B2GP-PLYP-D3(BJ)//ωB97X-D3(BJ) run on gas-phase ion-pair formation e⁻ + VO(OiPr)3 → V(OiPr)3⁺ + O⁻ + e⁻ (remark: not checked against measurements) finished: reaction threshold energy from thermochemistry at 0 K = 11.57 eV
ωB97M-V//ωB97X-D3(BJ) run on the gas-phase dissociative electron attachment e⁻ + NHEt → CH2=NH + CH3⁻, parent molecule: ethylaminyl radical (remark: not checked against measurements) finished: reaction threshold energy from thermochemistry at 0 K = 0.85 eV
r2SCAN-D4//ωB97X-D3(BJ) run on fragmentation of an isolated CH2(SiH3)2 molecule into CH2SiH3⁻ and SiH3 upon electron attachment, parent molecule: 1,3-disilapropane (remark: not checked against measurements) finished: reaction threshold energy from thermochemistry at 0 K = 2.55 eV
PBE0-D3(BJ)//ωB97X-D3(BJ) run on gas-phase ion-pair formation e⁻ + 2-C5F8 → C2F5⁺ + CF3CC⁻ + e⁻, parent molecule: octafluoro-2-pentyne (remark: not checked against measurements) finished: reaction threshold energy from thermochemistry at 0 K = 10.50 eV
CCSD(T)//ωB97X-D3(BJ) run on electron-impact ion-pair formation from gas-phase Sb(CF3) giving Sb⁺ + CF3⁻ (remark: not checked against measurements; an atom's spin-orbit lowering may be too small) finished: reaction threshold energy from thermochemistry at 0 K = 8.91 eV
r2SCAN-D4//ωB97X-D3(BJ) run on the gas-phase dissociative ionization e⁻ + B(SH)3 → B(SH)2⁺ + SH + 2 e⁻ (remark: not checked against measurements) finished: reaction threshold energy from thermochemistry at 0 K = 11.19 eV
r2SCAN-D4//ωB97X-D3(BJ) run on electron-induced dipolar dissociation of gaseous InHBr2 into H⁻ and InBr2⁺ (remark: not checked against measurements) finished: reaction threshold energy from thermochemistry at 0 K = 9.90 eV
B2GP-PLYP-D3(BJ)//ωB97X-D3(BJ) run on dissociative electron capture by gaseous CHBrI2 to give CHI2⁻ and atomic bromine (remark: not checked against measurements) finished: reaction threshold energy from thermochemistry at 0 K = 0.65 eV
r2SCAN-D4//ωB97X-D3(BJ) run on appearance of Cl⁺ from gaseous MoCl2Br2 under electron impact (co-products: MoClBr2 + 2 e⁻) (remark: not checked against measurements) finished: reaction threshold energy from thermochemistry at 0 K = 16.71 eV
ωB97M-V//ωB97X-D3(BJ) run on the gas-phase dissociative ionization e⁻ + MoMeF2 → MoMeF⁺ + F + 2 e⁻ (remark: not checked against measurements) finished: reaction threshold energy from thermochemistry at 0 K = 13.39 eV
r2SCAN-D4//ωB97X-D3(BJ) run on gas-phase ion-pair formation e⁻ + SiMe(OH) → Si(OH)⁺ + CH3⁻ + e⁻ (remark: not checked against measurements) finished: reaction threshold energy from thermochemistry at 0 K = 9.87 eV
ωB97M-V//ωB97X-D3(BJ) run on gas-phase dissociative ionization e⁻ + Fe(dmbd)(CO)2 → Fe(dmbd)(CO) + CO⁺ + 2 e⁻, dmbd: 2,3-dimethylbutadiene (remark: not checked against measurements; a ground state's spin is unsure; spin-contaminated) finished: reaction threshold energy from thermochemistry at 0 K = 15.36 eV
ωB97M-V//ωB97X-D3(BJ) run on the gas-phase dissociative ionization e⁻ + Zr(NCO)4 → Zr(NCO)3⁺ + NCO + 2 e⁻ (remark: not checked against measurements) finished: reaction threshold energy from thermochemistry at 0 K = 12.37 eV
PBE0-D3(BJ)//ωB97X-D3(BJ) run on gas-phase dissociative electron attachment e⁻ + GeMe3(StBu) → GeMe2(StBu) + CH3⁻ (remark: not checked against measurements) finished: reaction threshold energy from thermochemistry at 0 K = 3.26 eV
B2GP-PLYP-D3(BJ)//ωB97X-D3(BJ) run on formation of the SiF2⁺/OH⁻ ion pair in electron collisions with free SiF2(OH) molecules (remark: not checked against measurements) finished: reaction threshold energy from thermochemistry at 0 K = 12.33 eV
CCSD(T)//ωB97X-D3(BJ) run on the gas-phase dissociative ionization e⁻ + BF2(OH) → BF(OH) + F⁺ + 2 e⁻ (remark: not checked against measurements) finished: reaction threshold energy from thermochemistry at 0 K = 24.59 eV